Calculated properties

compound & symmetry & system & method & remark & isotropic hyperfine parameter a for ²⁷Al [MHz] & ²⁷Al anisotropic hyperfine constant b (A∥ = a + 2b) [MHz] \\
\hline
theta-Al2O3 & C2/m & Hf on Al's site next to a vacancy of Al, charge 0, spin 1, on the Al site with 4 O at a mean 1.77 Å and the Al site with 4 O at a mean 1.77 Å, about Cs symmetry, nucleus: Al with 4 O at 1.75 to 1.79 Å, 3.19 Å from the atom with the most spin, mean of 2 alike & PBEsol on HSE06 geometries & the ground state is unsure; the isotropic part lacks core polarization & -2.27 & 0.27 \\
wurtzite AlN & P63mc & Co on Al's site, charge +1, spin 5/2, about C3v symmetry, nucleus: Al with 4 N at 1.89 Å, 4.99 Å from the atom with the most spin & DD-PBE0 on HSE06 geometries & the isotropic part lacks core polarization & 0.20 & 0.16 \\